When 6R-tantalum(IV) sulfide is calculated with r²SCAN+D3(BJ), the unit-cell edge length a is 3.341 Å and the unit cell dimension c is 35.77 Å. In the lab, it shows a = 3.335, c = 35.85 Å (hR6, hexagonal cell).

We ran r²SCAN on Te substituting for Hf in cubic Hf3N4 (I-43d) (1 in 24) and found that its unit-cell edge length a is 6.728 Å, its mean dopant–neighbour distance over the 8 closest atoms is 2.397 Å and its atomic volume change ΔΩ/Ω0 is 0.983 %.

We ran r²SCAN on Cu2CdGeTe4 (I-42m) and found that its unit-cell edge length a is 6.188 Å and its unit cell dimension c is 11.98 Å. Measurements on it find a = 6.114 Å (tetragonal, XRD).

When Pd incorporated on the Fe sublattice in L12 FeNi3 (1 in 8) is calculated with r²SCAN, the unit-cell edge length a is 3.526 Å, the mean dopant–neighbour distance over the 12 closest atoms is 2.539 Å and the atomic volume change ΔΩ/Ω0 is 1.086 %.

We ran r²SCAN on Ag incorporated on the Rh sublattice in Co2RhNb2 (P4/mbm) (1 in 6) and found that its unit-cell edge length a is 6.849 Å, its unit cell dimension c is 2.980 Å, its mean dopant–neighbour distance over the 14 closest atoms is 2.912 Å and its atomic volume change ΔΩ/Ω0 is 0.856 %.

When Al2ZnAg9 (P4/mmm) is calculated with r²SCAN (remark: doubtful: the k-mesh, or the interpolation on it, may be too coarse), the unit-cell edge length a is 4.095 Å and the unit cell dimension c is 11.88 Å.

We ran r²SCAN on Au incorporated on the Cd sublattice in Hg2CdMgTe4 (P-42m) (1 in 4) and found that its unit-cell edge length a is 6.533 Å, its unit cell dimension c is 6.493 Å, its mean dopant–neighbour distance over the 4 closest atoms is 2.724 Å and its atomic volume change ΔΩ/Ω0 is -1.039 %.

We ran r²SCAN on K incorporated on the Sr sublattice (8-fold site) in tristrontium silicate (Sr3SiO5) (I4/mcm) (1 in 12) and found that its unit-cell edge length a is 6.856 Å, its unit cell dimension c is 10.87 Å, its mean dopant–neighbour distance over the 8 closest atoms is 2.724 Å and its atomic volume change ΔΩ/Ω0 is 0.150 %.

When Sn incorporated on the Ge sublattice (site 1 of 5) in Mo3VGe5Si3 (Pm) (1 in 10) is calculated with r²SCAN, the unit-cell edge length a is 6.302 Å, the lattice parameter b is 3.389 Å, the unit cell dimension c is 8.559 Å, the mean dopant–neighbour distance over the 10 closest atoms is 2.825 Å and the atomic volume change ΔΩ/Ω0 is 1.920 %.

When Ga incorporated on the In sublattice in InSb3SeTe5 (R3m) (1 in 4) is calculated with r²SCAN+D3(BJ), the unit-cell edge length a is 4.208 Å, the unit cell dimension c is 60.53 Å, the mean dopant–neighbour distance over the 3 closest atoms is 2.522 Å and the atomic volume change ΔΩ/Ω0 is -0.805 %.

We ran r²SCAN on P incorporated on the N sublattice (site 6 of 6) in GaIn3Sc2N6 (Cm) (1 in 24) and found that its unit-cell edge length a is 10.21 Å, its lattice parameter b is 4.643 Å, its unit cell dimension c is 6.444 Å, its mean dopant–neighbour distance over the 6 closest atoms is 2.458 Å and its atomic volume change ΔΩ/Ω0 is 3.125 %.

We ran PBEsol on BiAuCs2 (Cmcm) and found that its unit-cell edge length a is 11.74 Å, its lattice parameter b is 7.913 Å and its unit cell dimension c is 7.285 Å.